Ru2TaVO8 [Imm2], +1.2% biaxial strain in the (010) plane; HSE06; DOS within ~0.4 eV of EF 0.271 states/eV per atom
CdSn3TeSe3 [Amm2]; r2SCAN; volumetric mass density 6.254 g cm⁻³; ⟨dNN⟩ 2.909 angstrom; a-axis length 4.253 angstrom; b 12.18 angstrom; lattice constant c 8.540 angstrom; average nearest-neighbor distance at the 6-coordinate Cd site 2.967 angstrom